Simulation summary

1. La₂Y in Immm: r2SCAN lanthanum 5d occupation number per atom 2.5, mean energy of the filled lanthanum 5d states measured from the Fermi level -0.92 eV, lanthanum 4f occupation number per atom 0.1, mean energy of the filled lanthanum 4f states measured from the Fermi level -0.56 eV, yttrium 4d occupation number per atom 1.8, mean energy of the filled yttrium 4d states measured from the Fermi level -0.81 eV
2. MgOScY₂ in P4/mmm: r2SCAN yttrium 4d occupation number per atom 2.3, mean energy of the filled yttrium 4d states measured from the Fermi level -1.39 eV, scandium 3d occupation number per atom 1.8, mean energy of the filled scandium 3d states measured from the Fermi level -1.45 eV, oxygen 2p occupation number per atom 4.9, mean energy of the filled oxygen 2p states measured from the Fermi level -6.32 eV